DFT results

crystal, symmetry, case, method, remark, result, experiment
CaCu4In2Sn, R-3m, -, optB88-vdW, -, density of states within about 0.2 eV of the Fermi level 0.398 states/eV per atom, -
Ba3V2O8, R-3m, -, HSE, -, calculated smallest direct gap 5.622 eV; hole mass (harmonic mean over directions) 2.207 m_e, "optical gap = 4.0 eV (rhombohedral, fundamental absorption boundary, optical absorption)"
PtMn, P4/mmm, +2.25% uniaxial strain along [100], HSE, -, "energy relative to the unstrained cell 3.564 meV/atom; uniaxial stress, positive in tension 3.236 GPa", -
Bi2In2Ca, P63/mmc, -, GGA-PBEsol, without LO-TO splitting, highest zone-center phonon frequency 177 cm⁻¹, -